formula, symmetry, method, density [g/cm³], energy above competing phases [meV/atom], cohesive energy [eV/atom]
orthorhombic Be3Y2N4, "Fmmm, orthorhombic", r²SCAN, 4.36, 270, 5.59